Formula & System & Theory & Remark & Energy difference between the polarities (polarized up minus down) [J/m²] & Voltage on the top electrode that makes both polarities equally stable (to first order) [V] \\
\hline
short-circuited TiN(111)/ZrO2(001)/TiN(111) capacitor with a polar Pca2_1 film and Ti-terminated electrodes & 8 cation planes thick, rock-salt TiN strained to fit the film, abrupt single-domain model, polarization counted from cubic fluorite, with 1 O removed for each outermost cation at its top interface & r2SCAN+rVV10 & not checked against measurements & -0.16 & 0.19 \\